DFT results

monoclinic Li2CdSiS2Te2 (C2)
functional: PET-OMat-S (machine-learned potential)
B0: 35 GPa

tetragonal ScPtCo2 (P4/mmm)
functional: DFT-PBEsol
remark: doubtful: it relaxed to a cell whose proportions differ from the given one's by over 8%
B0: 181 GPa